When a complex of substitutional Mg on the Hf site and substitutional Sc on the Hf site in hafnium oxide (HfO₂) (Pca2₁, No. 29) (charge 0, spin 1/2, about C1 symmetry, nucleus: O with 3 Hf at 2.05 to 2.26 Å, 2.48 Å from the atom with the most spin) is calculated with hybrid DFT (HSE06) (remark: a lower, rearranged state exists; the electron may be partly the host's own), the ¹⁷O hyperfine coupling (A_xx + A_yy + A_zz)/3 is -24.1 MHz, the A_dip(¹⁷O) (A∥ = A_iso + 2A_dip) is -21.9 MHz, the net unpaired spin inside the atomic Voronoi polyhedron is 0.127 electrons, the PAW-sphere s spin population of the atom is 0.004 electrons and the PAW-sphere p spin population of the atom is 0.114 electrons.